Calculated properties

## Pd (Fm-3m), diffusion of interstitial He, He in 4-fold Pd coordination at the rate-determining saddle point for three-dimensional diffusion
DFT-r2SCAN results
remark: run without spin, though r2SCAN would give the crystal moments; rough, from a coarse k-mesh
V_rel: 10.4 Å3

## 4H-SiC(000-1) surface with every top-layer C capped by one H, after 6.1 H per nm² are exchanged for F, 0.98 nm² surface cell
r²SCAN+rVV10 results
remark: a rebuilt layer, which a real surface needn't reach; on the hexagonally stacked one of this polytype's two terraces
number of broken back bonds per cell: 6

## amorphous In-Ga-O with In:Ga = 1:1, Ga atom (bonded to 4 O at 1.79 to 1.94 Å), defect-free, melt-quenched sample 6
DFT-r2SCAN results
remark: such values missed their lab check; a learned potential made the glass
⁷¹Ga NMR quadrupolar coupling parameter C_Q: -27.6 MHz
quadrupole asymmetry parameter η: 0.31

## 2H-AlN, Mg atom occupying an Al lattice site next to a Zr atom occupying an Al lattice site, defect charge of 0
DFT-r2SCAN results
Bader charge on a single N atom at 1.3 Å from the defect centre: -2.11 e
Bader charge on a single N atom at 2.0 Å from the defect centre: -2.37 e
average Bader charge of 2 N atoms 2.7 Å from the defect center: -2.20 e
average Bader charge of 2 Al atoms 2.7 Å from the defect center: 2.40 e
average Bader charge of 2 N atoms 3.1 Å from the defect center: -2.37 e
Bader charge on a single Al atom at 3.4 Å from the defect centre: 2.40 e